Calculated properties

a single H adatom on Cu(111) by DFT-PBEsol (remark: the same calculation in r2SCAN+rVV10 missed its lab check on barriers) → Ea for hopping along the fast-diffusion direction 0.139 eV